{"compound": "Si(100)-(2×1) with one Si–NH2 and one Si–H on every dimer (same-side NH2 ordering along the row)", "system": "reaction N-H* + AlMe3 → N-AlMe2* + CH4 (first ligand exchange), 1.18 nm² cell", "method": "r²SCAN+rVV10", "change in the cell's outward dipole (at the transition state, from the surface before the step) [e Å]": -0.08, "Hirshfeld charge of the reacting N atom (at the transition state) [e]": -0.30, "Hirshfeld charge of the reacting H atom (at the transition state) [e]": 0.06, "Hirshfeld charge of the reacting Al atom (at the transition state) [e]": 0.46, "Hirshfeld charge of the reacting C atom (at the transition state) [e]": -0.21, "change in the cell's outward dipole (after the step, with any gaseous product gone, from the surface before the step) [e Å]": 0.18}